{"compound": "A-type La2O3", "system": "Cu at the La position, charge +2, spin 1, about C1 symmetry, nucleus: La with 7 O at 2.33 to 2.78 Å, 2.78 Å from the atom with the most spin, mean of 2 alike", "method": "hybrid DFT (HSE06)", "remark": "a lower, rearranged state exists; the isotropic part lacks core polarization", "principal ¹³⁹La hyperfine coupling of smallest magnitude [MHz]": -5.46, "intermediate-magnitude principal value of the HFC tensor A(¹³⁹La) [MHz]": -5.81, "eigenvalue of the ¹³⁹La hyperfine interaction tensor with the largest absolute value [MHz]": -7.39}